Computed values

wurtzite AlAs in No. 186 was studied in PBEsol, where its bulk elastic modulus equals 72 GPa. When AlAs (cubic, F-43m) is measured, the bulk modulus is 78 GPa.